Calculated properties

We ran MACE-MPA-0 (machine-learned potential) on Ta3W2Pt5 (P4/mmm, No. 123) and found that its heat of formation is -0.5 eV per atom.
We ran GGA-PBE on CoNi3Si8 (Cmmm) (remark: doubtful: it includes the strain energy of another functional's geometry) and found that its heat of formation is -0.4 eV per atom.
We ran r²SCAN on 2H-WSSe (remark: doubtful: it includes the strain energy of another functional's geometry) and found that its heat of formation is -0.7 eV per atom.
When α-Gd2NCl3 is calculated with PBE+U, the heat of formation is -2.5 eV per atom.
We ran GGA-PBEsol on ScMnCo (Imma, No. 74) (remark: not the ground state) and found that its heat of formation is -0.3 eV per atom.
We ran LDA on Fe3Pt (R-3m, No. 166) and found that its heat of formation is 0.1 eV per atom.
When lithium indium telluride (R3m, No. 160) is calculated with GGA-PBEsol, the heat of formation is -0.5 eV per atom.
We ran rVV10 on PbMgSe2 (P3m1, No. 156) and found that its heat of formation is -0.8 eV per atom.
We ran PBE+U on Co2InGaO5 (P63/mmc, No. 194) and found that its heat of formation is -1.8 eV per atom.
When rutile-type tellurium dioxide is calculated with SCAN (remark: doubtful: it includes the strain energy of another functional's geometry), the heat of formation is -0.9 eV per atom. In experiments on TeO2 (P41212), the formation enthalpy is -323.42 kJ/mol (298 K).
We ran MACE-MPA-0 (machine-learned potential) on HfTa3Si4 (Pm, No. 6) and found that its heat of formation is -0.5 eV per atom.
We ran r2SCAN+rVV10 on Ge2V2Te5 (P3m1, No. 156) (remark: doubtful: it includes the strain energy of another functional's geometry) and found that its heat of formation is -0.2 eV per atom.
When B4N3P (Pmm2, No. 25) is calculated with GGA-PBEsol, the heat of formation is -0.7 eV per atom.
We ran PBE+D3(BJ) on ordered Cd0.5Mg0.5S0.5Se0.5 (P3m1, No. 156) and found that its heat of formation is -1.0 eV per atom.
We ran PBEsol+D3 on ordered CdSe0.5Te0.5 (P3m1, No. 156) and found that its heat of formation is -0.4 eV per atom.
When PdPtP (P-62m) is calculated with GGA-PBE, the heat of formation is -0.3 eV per atom.
We ran PET-OMat-S (machine-learned potential) on InScN2 (Cm) and found that its heat of formation is -0.8 eV per atom.
When NaInRe2O8 (I-4, No. 82) is calculated with GGA-PBEsol, the heat of formation is -1.7 eV per atom.
We ran GGA-PBE on BiAlO3 (P4mm, No. 99) (remark: doubtful: it includes the strain energy of another functional's geometry) and found that its heat of formation is -1.9 eV per atom.
We ran PBE+D3 on ordered Cd2Sn0.5Si0.5O4 (F-43m, No. 216) and found that its heat of formation is -1.5 eV per atom.
We ran PBE+D3(BJ) on In4Te2SeS (P3m1) and found that its heat of formation is -0.4 eV per atom.
When In2GaAlSb4 (P3m1) is calculated with r2SCAN+D3(BJ) (remark: doubtful: it includes the strain energy of another functional's geometry), the heat of formation is -0.2 eV per atom.
We ran PBE+U on CrSn9O20 (C2/m) and found that its heat of formation is -2.1 eV per atom.
We ran GGA-PBE on PbHgF3 (R3c, No. 161) and found that its heat of formation is -1.8 eV per atom.
When HfZrVN3 (P3m1) is calculated with PET-MAD-S 1.6 (machine-learned potential), the heat of formation is -1.7 eV per atom.
We ran MACE-MPA-0 (machine-learned potential) on BaSrIrO4 (I4mm, No. 107) and found that its heat of formation is -2.0 eV per atom.
When Mo4Te3 (R-3m, No. 166) is calculated with LDA (remark: doubtful: it includes the strain energy of another functional's geometry), the heat of formation is 0.3 eV per atom.
We ran r²SCAN on ZrHfC2 (Pmmn) and found that its heat of formation is -1.1 eV per atom.
We ran GGA-PBE on Cr2Ru2Al3B2 (P4/mmm, No. 123) and found that its heat of formation is -0.4 eV per atom.
When gallium telluride (R3m, No. 160) is calculated with PET-OMAD-S (machine-learned potential) (remark: doubtful: it includes the strain energy of another functional's geometry), the heat of formation is -0.3 eV per atom. In the lab, GaTe (C2/m) shows a formation enthalpy of -78.8 kJ/mol (298 K, calorimetry).
When NaLiTa2O6 (R3) is calculated with SevenNet-l3i5 (machine-learned potential), the heat of formation is -2.7 eV per atom.
When PbSiC2 (P3m1, No. 156) is calculated with r²SCAN, the heat of formation is 0.8 eV per atom.